Simulation summary

1. monoclinic HfO₂, Hᵢ-Zr_Hf associate, net charge +1 e: DFT-r2SCAN q_Bader(O) for one atom 4.2 Å from the defect center -1.34 e, q_Bader(O) for one atom 4.5 Å from the defect center -1.35 e, q_Bader(O) for one atom 4.9 Å from the defect center -1.34 e
2. cyclo-CH₂CH₂CH₂CH₂CH₂_ads at the Ir(111) surface: RPBE//rev-vdW-DF2 (remark: the same calculation in rev-vdW-DF2 missed its lab check) E_ad (negative = bound) 0.38 eV, E_form using CH₄ gas and H₂ gas as references 4.49 eV
3. clean W(110) surface, reaction Ru(chd)(CO)3 → C9H7O3Ru* + H* (by C-H scission; Ru(chd)(CO)3 = tricarbonyl(1,3-cyclohexadiene)ruthenium), 1.13 nm² supercell, gas pressure 10 Pa: transition-state theory on r2SCAN+rVV10 (remark: this method missed its lab check on sticking probabilities; with estimated vibrations) log₁₀ of the Arrhenius prefactor for the surface reaction starting from the adsorbed state, in s⁻¹, at 250 °C 13.2, log10 of the rate constant from the adsorbed state in s⁻¹ at 250 °C -3.1
4. InP(110) clean surface, reaction MoO2Cl2 → MoO2Cl* + Cl* (dissociative adsorption), 1.47 nm² surface cell: transition-state theory on r2SCAN+rVV10 (remark: this method missed its lab check on barriers) log10 k (s⁻¹) for barrier crossing from the adsorbed state, 100 °C 11.9, log10 k (s⁻¹) for barrier crossing from the adsorbed state, 200 °C 12.0, log10 k (s⁻¹) for barrier crossing from the adsorbed state, 300 °C 12.1, log10 k (s⁻¹) for barrier crossing from the adsorbed state, 400 °C 12.1
5. first transition state in the aqueous oxidation of the Si-Si bond of SiH-Si at a corner of a ten-atom cage cut from silicon and capped with H, as on a (111) face (a cluster model of silicon) by HO2⁻, 3 further explicit waters, etchant at 1 mol/L, multistep oxidation; at this point: Si-O forms: ωB97M-V/SMD//B3LYP-D4 Si-Si Wiberg bond order (bond to the leaving group) 0.98, IAO charge on the central Si atom 0.03 e, IAO charge on the leaving Si 0.34 e
6. an adlayer of NH2 on Rh(111), 1.01 nm² cell: optB88-vdW//rev-vdW-DF2 (remark: a forced packing, past saturation) adlayer formation energy per adsorbate at 15.9/nm², with gaseous NH₃ and H₂ as reference states 0.96 eV
7. amorphous In-Ga-Zn oxide (In:Ga:Zn = 3:2:1), O atom (bonded to 3 In and 1 Ga at 1.92 to 2.18 Å), defect-free, quenched sample 1: DFT-r2SCAN (remark: such values missed their lab check; a learned potential made the glass) ¹⁷O quadrupole coupling C_Q (eQV_zz/h) 2.20 MHz, electric field gradient asymmetry parameter 0.62
8. a-SiO₂ slab with 4.1 surface OH per nm², reaction OH* + tBuCOOH → O2CtBu* + H2O (tBuCOOH = pivalic acid), 1.45 nm² supercell, gas pressure 10 Pa: transition-state theory on optB88-vdW//r2SCAN+rVV10 (remark: r2SCAN+rVV10 missed its lab check on sticking probabilities; one patch of a glass that a learned potential made; the saddle covers only part of the step; the slab has a lower form) base-10 logarithm of the per-site net rate in s⁻¹ at 150 °C, assuming no competing reactions -2.2, base-10 logarithm of the per-site net rate in s⁻¹ at 250 °C, assuming no competing reactions -0.5, base-10 logarithm of the per-site net rate in s⁻¹ at 350 °C, assuming no competing reactions -0.7, base-10 logarithm of the per-site net rate in s⁻¹ at 450 °C, assuming no competing reactions -0.9
9. (111)-oriented silicon in which every top surface atom carries one H atom, etch step (*Si)GeH2(OH) → *Si(OH) + GeH2(g) (GeH2 leaving), 1.15 nm² surface cell: RPBE//r2SCAN+rVV10 (remark: r2SCAN+rVV10 missed its lab check on barriers; the products lie above the transition state; the saddle covers only part of the step) reaction barrier 1.25 eV, overall energy barrier (largest increase from any state to a subsequent one, including desorption) 1.25 eV
10. the aqueous oxidation of the Si-Ge bond of Si(OSiH3)2(GeH3)-GeH3 (a cluster model of SiGe under its native oxide) by HO2⁻, 3 further explicit waters, etchant at 1 mol/L, multistep oxidation: PBE0-D3(BJ)/SMD//B3LYP-D4 (remark: this method missed its lab check) G(reactant complex) − G(separated reactants) at 25 °C 25.5 kJ/mol, Gibbs free energy of the intermediate (adduct) relative to the separated reactants at 25 °C 0.6 kJ/mol, G(TS2) − G(separated reactants) at 25 °C (TS2: Ge–O formation, Si–Ge and O–O cleavage) 5.2 kJ/mol, Gibbs free energy of the product complex relative to the separated reactants at 25 °C -455.6 kJ/mol
11. free pair of neutral lithium and tantalum atoms, lowest electronic state found, classical scattering, repulsive part of the potential, vs. center-of-mass energy: scalar-relativistic MP2 (remark: not checked against measurements) cross section for momentum transfer at an energy of 100 eV 2.09 Å², cross section for momentum transfer at an energy of 300 eV 1.12 Å², cross section for momentum transfer at an energy of 1000 eV 0.510 Å², cross section for momentum transfer at an energy of 3000 eV 0.216 Å²
12. threefold-coordinated Si atom with one dangling bond and three O neighbours, near the interface between SiO₂ and Si₀.₅Ge₀.₅(001) strained to the Si lattice, d_int = 3.2 Å (in a-SiO₂, from interface #2): DFT-HSE06 (remark: one site in one model; one charge is only metastable; this method missed its lab check) 1D configuration coordinate offset ΔQ, charge states +1/0 3.1 amu^½ Å